BaSeS (No. 63) by r²SCAN+rVV10 → c-axis hole effective mass 0.38 m_0, b-axis hole mass m<sub>h</sub>,b 0.91 m_0, hole effective mass along a 3.4 m_0